Simulation summary

BaZn2O3 (Cmc21, No. 36) by r²SCAN => volume per atom 14.9 Å^3/atom